Q: What does r²SCAN+rVV10 give for the reaction S-S + NH3 → S-NH2 + H-S of one molecule with one S-S bond in GeS2 in non-crystalline form (at one 2.06 Å bond picked as typical, with the attacked S bonded to 2 S, and the leaving S to 1 S and 1 Ge at an angle of 96° to the bond, with the molecule beside it, before it reacts) (remark: a learned potential made the glass)?
A: The r(S_attacked···S_leaving) is 2.04 angstrom, the separation between the S under attack and the incoming molecule's N is 3.74 angstrom, the distance of the transferred hydrogen atom from the molecule's nitrogen atom is 1.02 angstrom and the S(leaving)–H(transferred) distance is 5.04 angstrom.